## α-cristobalite SiO2(101) with 4.9 single silanols per nm², band of the Si-O stretch of OH bonded to Hf and Si (mixed with the bend of OH bonded to Si; motion of the slab's own bonds; 2 modes per cell) at the reacting site after the step O-HfCl3* + H2 → O-HfHCl2* + HCl (earlier: HfCl4 binds at O-H and loses Cl as HCl), 1.6 nm² cell
rev-vdW-DF2 results
remark: the product may have lower forms
mean bond length ⟨r⟩ of the stretching bonds: 1.688 angstrom

## amorphous InGaZnO4 with 6.9 OH per nm², band of the antisymmetric Si-Cl stretch of Cl bonded to Si (2 modes per cell) at the reacting site after the step O-H* + O-Si(SiCl3)Cl2* → (O)2Si(SiCl3)Cl* + HCl (earlier: Si2Cl6 binds at O-H and loses Cl as HCl; SiCl3 = trichlorosilyl), 1.2 nm² cell
r²SCAN+rVV10 results
remark: one small patch, and a learned potential made the glass; the product may have lower forms
mean bond length ⟨r⟩ of the stretching bonds: 2.048 angstrom
bond-parallel Cartesian force constant k∥ between the two bonded atoms: 14.9 eV/Å²
fraction of the band's vibrational character from the assigned motion: 71 %

## hydroxyl-terminated monoclinic HfO2(-111) with 2.3 terminal and 2.3 bridged OH per nm², band of the Hf-O stretch of O bonded to three Hf and Si (one mode per cell) at the reacting site after the step O-H* + SiCl4 → O-SiCl3* + HCl, cell area 1.3 nm²
rev-vdW-DF2 results
remark: the product may have lower forms
mean bond length ⟨r⟩ of the stretching bonds: 2.302 angstrom